First-principles data

| compound | symmetry | method | free-carrier plasma frequency [eV] | rms Fermi velocity ⟨v_F²⟩^(1/2) [×10⁵ m/s] | resistivity–mean free path product (ρλ) [×10⁻¹⁶ Ω m²] | minimum unscreened plasma frequency [eV] | Drude plasma energy (maximum over directions) [eV] | resistivity–mean free path product along the best axis [×10⁻¹⁶ Ω m²] |
|---|---|---|---|---|---|---|---|---|
| CuAl2 | Pnma | r2SCAN | 7.76 | 11.2 | 9.61 | 5.84 | 8.73 | 7.67 |
| Zr4Ta3 | I4/mmm | r2SCAN | 5.00 | 3.67 | 7.77 | 3.30 | 5.66 | 6.10 |
| EuYPb6 | P4/mmm | r2SCAN | 5.46 | 7.39 | 13.4 | 5.34 | 5.68 | 12.5 |
| Ti11Rh4Zn9 | Cmmm | r2SCAN | 1.89 | 2.03 | 32.0 | 1.23 | 2.38 | 22.7 |
| Sc2NbNi9 | P4/mmm | r2SCAN | 2.87 | 3.27 | 25.2 | 2.76 | 2.93 | 24.5 |
| TiCoGa | P-62m | r2SCAN | 2.00 | 2.04 | 27.0 | 1.77 | 2.40 | 19.6 |
| Ag2Ga3Al3 | C2/m | r2SCAN | 7.70 | 11.2 | 9.73 | 6.09 | 8.84 | 7.76 |
| FeIrPd | P4/nmm | r2SCAN | 3.63 | 2.99 | 12.5 | 2.44 | 4.10 | 10.4 |
| LaMnIrGe2 | I-4m2 | r2SCAN | 2.12 | 2.82 | 34.0 | 2.03 | 2.17 | 33.4 |
| Ca8Rh2Sn | C2/m | r2SCAN | 2.18 | 3.00 | 33.9 | 1.90 | 2.65 | 23.7 |
| La6RhIrPt2 | R3 | r2SCAN | 2.10 | 2.69 | 33.1 | 2.05 | 2.17 | 32.3 |
| PdAgZn14 | P4/mmm | r2SCAN | 7.58 | 10.5 | 9.95 | 7.13 | 7.80 | 9.58 |
| La3SeS3 | R-3 | r2SCAN+rVV10 | 1.94 | 3.02 | 43.3 | 1.78 | 2.23 | 39.4 |
| LaNbRu2 | P4/mmm | r2SCAN | 4.83 | 4.30 | 10.8 | 4.28 | 5.08 | 10.7 |
| Sc5Ir2Au2 | Cmce | r2SCAN | 2.75 | 2.96 | 20.6 | 1.88 | 3.29 | 15.3 |
| Sr2MgIn3Ga4 | P-4m2 | r2SCAN | 4.14 | 7.88 | 24.6 | 2.28 | 4.81 | 18.8 |
| Ti4InC2 | R-3m | r2SCAN | 3.50 | 3.82 | 17.2 | 2.33 | 3.95 | 13.6 |
| RbNi4As3 | P4/mmm | r2SCAN | 4.05 | 4.42 | 13.6 | 0.71 | 4.94 | 9.14 |
| Sr2Ge2Bi | Cmmm | r2SCAN+rVV10 | 3.53 | 5.82 | 26.4 | 3.38 | 3.74 | 23.5 |
| Sr2ZnIn2 | C2/m | r2SCAN | 3.19 | 4.17 | 21.9 | 2.43 | 3.94 | 14.6 |
| CaPt2Ga4 | Pnma | r2SCAN | 4.31 | 5.87 | 16.5 | 2.55 | 6.08 | 8.90 |
| Pd2PtAu2 | C2/m | r2SCAN | 4.91 | 3.87 | 10.2 | 3.87 | 6.13 | 7.99 |
| MgPd9Te2 | P4/mmm | r2SCAN | 2.87 | 2.70 | 18.7 | 1.66 | 3.31 | 14.1 |
| BaIrGe3 | I4mm | r2SCAN | 3.90 | 6.12 | 20.8 | 3.61 | 4.42 | 15.6 |
| Ta3Ni2Pt3 | Immm | r2SCAN | 4.42 | 3.74 | 10.6 | 3.32 | 5.71 | 6.99 |
| Ta2Ga3Al4 | C2/m | r2SCAN | 3.16 | 4.34 | 22.7 | 2.79 | 3.59 | 17.8 |
| Y2Pd3GaSi4 | P-4m2 | r2SCAN | 4.54 | 6.97 | 17.3 | 3.38 | 5.02 | 14.8 |
| AlB2-type LuB2 | - | r2SCAN | 5.84 | 7.45 | 10.9 | 5.67 | 5.93 | 10.3 |
| Y2TaMnSi2 | P-4m2 | r2SCAN | 2.25 | 2.96 | 30.7 | 2.13 | 2.31 | 29.4 |
| La6Ir3Pd | P21/m | r2SCAN | 1.96 | 2.66 | 36.5 | 1.89 | 1.99 | 34.3 |
| Y4Ni3Ga | Pmm2 | r2SCAN | 3.03 | 3.55 | 20.4 | 1.67 | 3.79 | 13.1 |
| MgAu4ZnAl2 | R-3m | r2SCAN | 7.87 | 13.5 | 11.0 | 7.86 | 7.89 | 11.0 |